Calculated properties

MgP2N4 (space group I-4) | the study of doping limits (r2SCAN+rVV10, against HSE06's band edges) | n-type doping limit below the conduction-band bottom: 1.42 eV | p-type doping limit above the valence-band top: 2.15 eV
Ca16Mo15SiO48 (space group P-1) | r2SCAN+U | computed band gap: 1.03 eV
AgHf8Zr7O32 (space group P1) | r2SCAN | bulk modulus: 208 GPa
ZrNb3C4 (space group R-3m), (01-18) surface plane | the study of adsorption in HSE06 (starting from r2SCAN's structures) | adsorption energy of O by HSE06: 0.067 eV
ordered W0.5Mo0.5 (space group Fd-3m), (110) surface plane | RPBE | adsorption energy of H by RPBE: -0.63 eV | adsorption energy of N by RPBE: -1.56 eV | adsorption energy of H less that of N by RPBE: 0.92 eV
MnCo5Ge3 (space group P63/mcm), (10-10) surface plane | r2SCAN | adsorption energy of whole H2O in r2SCAN: -0.48 eV
Bi3O2Se3 (space group I4/mmm), (001) surface plane, atoms: as cut | r2SCAN+rVV10 | semilocal ionisation energy: 4.97 eV | semilocal electron affinity: 4.38 eV
Zn16Ti16O47Se (space group P1) | r2SCANh | formation energy: -2.60 eV/atom